Within DFT (r2SCAN), S at the asymmetric 70° grain boundary (10 -6 -4 1)/(8 -6 -2 -9) in hcp Ru (lowest arrangement found, 3.97 solute atoms per nm²) (remark: not checked against measurements; the solute changed the boundary's structure; a lower structure may exist) is found to have a segregation energy from its most stable site in bulk Ru (negative if bound) (mean per solute atom) of -3.23 eV.